Computed values

Compound & Space group & Case & Method & Result \\
\hline
hexagonal Ga2BAs3O12(0001) surface & P6_3/m, #176 & - & DFT-r2SCAN & ionization potential 7.14 eV \\
tetragonal In2AsS & P4/mmm, #123 & - & DFT-r2SCAN & r2SCAN logarithmically averaged phonon energy ħω_log 15.9 meV; London magnetic penetration depth of the defect-free crystal from r2SCAN 40 nm; ξ_clean (r²SCAN) 1271 nm; r2SCAN superconducting gap anisotropy on the Fermi surface 84 %; λ⟨ω²⟩ (r2SCAN) 145 meV² \\
cubic Ti3Zn2O & P4_132, #213 & - & DFT-r2SCAN & V/N 13.2 Å^3/atom \\
RaMnS2 & Cmcm & (150) surface, no spin & r²SCAN+rVV10 & E_surf 0.65 J m-2 \\